Simulation summary

formula	symmetry	case	method	remark	calculated bandgap energy [eV]	measured
trigonal ordered W0.5Mo0.5Se0.25Te1.75	P3m1	under uniaxial strain of +1% in the [1-100] direction	GW (G₀W₀@r²SCAN)	-	0.77	-
monoclinic AlLiCu4	C2/m	under uniaxial strain of +1% in the [001] direction	HISS	doubtful: it relaxed to a cell whose proportions differ from the given one's by over 8%	0.00	-
tetragonal InAu2Ti	P4/mmm	-	LDA (VWN)	-	0.00	-
triclinic ordered Pb2Cu2Te0.5S0.5Se2	P-1	ε_biax = -2.4% in the (100) plane	DFT-PBEsol	-	0.00	-
orthorhombic ordered InAs0.375Sb0.625	C222	under uniaxial strain of -1.6% in the [100] direction	DFT-PBEsol	-	0.00	-
monoclinic ordered Sr3Si0.75Ge0.25O	Pm	under uniaxial strain of +1.5% in the [001] direction	CAM-B3LYP	-	3.22	-
monoclinic Cu2AgFrS2	C2/c	C2/c-type ordering	LC-ωPBE	-	7.27	-
trigonal ZrP2O6H2	P-3m1	-	DD-RSH-CAM	-	8.27	-
Zr4Pt4SnGeSi2	Pm	-	GW (G₀W₀@r²SCAN)	-	1.57	-
trigonal HfWS2Te2	P-3m1	using the WMoS2Te2 cell parameters	HSE06+D3(BJ)	-	0.00	-
trigonal ordered Hf0.75Ti0.25Se1.25Te0.75	P3m1	under uniaxial strain of +2.4% in the [1-100] direction	DFT (LDA)	-	0.00	-
Bi2Te3-type indium(III) telluride	-	under uniaxial strain of +1.5% in the [11-20] direction	rVV10	-	0.00	unstrained In2Te3 (F-43m): band gap = 1.0 eV (298 K)
tetragonal ordered Sn0.2Ge0.8Se0.6Te0.4	I4mm	-	DFT (LDA)	-	0.35	-
tetragonal InVHf2	P4/mmm	-	hybrid DFT (HSE06)	-	0.00	-
Al2TaNbO8	Cm	-2% biaxial strain in the (100) plane	revTPSS	-	3.94	-
rhombohedral SnNi5	R32	FM	DFT-PBEsol	-	0.00	-
Pb2Ga2O5	Immm	on the lattice of Pb2Al2O5	hybrid DFT (HSE06)	-	2.95	-
In3Ga2N5	I-4m2	-	DFT-PBEsol	doubtful: the gap is so narrow that the bands may be crossed or inverted	0.09	-
monoclinic Cu3Ag7	C2/m	at 8 gigapascals	DFT-PBEsol	-	0.00	-
C2H6Hg	P21/c	+3.38% shear strain between [001] and [010]	HSE06+D3	-	5.23	-
monoclinic oxygen	C2/m	at 3 gigapascals	RS-DDH	-	2.13	-
ordered W0.5Mo0.5S1.5Se0.5	-	atomically thin sheet, in-plane uniaxial ε = +2%, ⊥ shortest lattice translation	HISS	-	2.12	-
trigonal PtSSe	P3m1	-	optB88-vdW	doubtful: the gap is so narrow that the bands may be crossed or inverted	0.10	-
cubic krypton	Im-3m	-	SCAN0	-	9.78	Kr (solid, Fm-3m): band gap = 11.61 eV
orthorhombic BiAlSe	Pnma	-	evGW0@PBEsol	-	1.15	-
HfZrNb2Ga2	P4/mmm	-	rMS-RPBEl	-	0.00	-
C6H5BrN2	P-1	at 4 GPa	HISS+SOC	-	3.10	-
Zr27O49	P3m1	-0.8% biaxial strain in the (11-20) plane	HSE12	-	0.76	-
hexagonal In2Te	P63/mmc	-	WC	-	0.00	-
hexagonal GaMo3C2	P63/mmc	-	AM05	-	0.00	-
monoclinic sulfur	P21/c	at 2 gigapascals	GLLB-SC	-	3.36	S (Fddd) at ambient pressure: band gap = 2.65 eV (direct)
orthorhombic CuNpCsS3	Cmcm	under uniaxial strain of +1% in the [010] direction	DFT-PBEsol	-	0.00	-